First-principles data

Q: What does r²SCAN give for ordered Rb0.25Na0.5Li0.25ScO2(11-20) [R3m]?
A: The electron affinity at the semilocal level is 0.63 eV and the IE (semilocal DFT) is 3.61 eV.

Q: What does r²SCAN+rVV10 give for rhombohedral BiAlO3 [R3c]?
A: The ρ is 8.58 g/cm^3, the E_compound − E_competing phases is 30 meV per atom and the cohesion energy is 5.31 eV atom⁻¹.
When it is measured, the density is 8.201 g/cm³ (perovskite, from unit-cell volume).

Task: estimate the r²SCAN result for Hf2MoAl3 [P63/mmc].
Answer: current spin polarization (I_maj − I_min)/(I_maj + I_min) 0.00 %, minimum plasma energy ħω_p over all directions 2.24 eV, ωp (maximum over directions) 3.12 eV, resistivity scaling figure of merit ρ0 × λ 20.7 10⁻¹⁶ Ω m², best-axis resistivity scaling figure of merit ρ0 × λ 16.1 10⁻¹⁶ Ω m² and (ρλ)_max (worst axis) 24.1 10⁻¹⁶ Ω m²

Task: estimate the r²SCAN+U result for AgFeO3 [Pnma].
Answer: largest atomic magnetic moment 3.76 Bohr magnetons, volume magnetization μ0M 0.00 T and energetic preference for ferromagnetism over the lowest-lying alternative ordering -198 meV per magnetic atom